Simulation summary

[DFT (r2SCAN)] monoclinic HfZrAl3 (space group Cc), superlattice, 2/2 stacking: average distance between Zr and its 13 nearest neighbours = 3.082 angstrom, average distance between Hf and its 13 nearest neighbours = 3.081 angstrom